HSE run on α-Al2O3 [#167], Cu interstitial defect paired with a substitutional C impurity at the O site, charge 0, spin 1/2, about C1 symmetry, nucleus: Cu with 1 C at 1.91 Å, 5 O at 2.04 to 2.10 Å and 2 Al at 2.21 to 2.23 Å, part of the defect and with the most spin (remark: not checked against measurements) finished: quadrupole coupling eQVzz/h of ⁶³Cu = -40.1 MHz, field-gradient asymmetry η = 0.09